Simulation summary

Task: estimate the one-shot HSE06 on r2SCAN+rVV10 orbitals and geometries result for a free-standing (001) film of 6 cation layers cut from tetragonal (P42/nmc) HfO2 (indexed on a 3.6 × 3.6 × 5.2 Å cell, at +3% biaxial strain, bare) (remark: not checked against measurements).
Answer: energy of the equally strained crystal that it was cut from relative to the bulk monoclinic (P21/c) phase without strain 265.8 meV per cation